Calculated properties

A surface Hf atom (bonded to 6 O, and to Cl of the adsorbate; 1.8 Å below the adsorbate-free surface's top heavy atom; one of 3 alike) beside the adsorbed product of the step O-H* + MoCl5 → O-MoCl4* + HCl on hydroxylated monoclinic HfO2(-111), with 2.3 terminal OH and 2.3 bridging OH per nm² (coverage 0.76 per nm²) was studied in r2SCAN+rVV10 (remark: the product may have lower forms), where its smallest bond length d(Hf–O) equals 2.02 angstrom, its d_max(Hf–O) equals 2.31 angstrom and its Hf(surface)-Cl(adsorbate) bond distance equals 2.81 angstrom.